## Sc₃Sb (space group Pm3̄n, cubic)
PBEsol results
cell volume per atom: 21.9 Å^3/atom

## ordered CdSe₀.₆Te₀.₄ (space group R3m, rhombohedral), +1.5% uniaxial strain along [0001]
r2SCAN+D3(BJ) results
cell volume per atom: 31.0 Å^3/atom

## La₂AgSn₃ (space group Cm, monoclinic)
SG4 results
cell volume per atom: 26.4 Å^3/atom

## BeZnS₂ (space group Pmn2₁, orthorhombic)
SG4 results
cell volume per atom: 16.4 Å^3/atom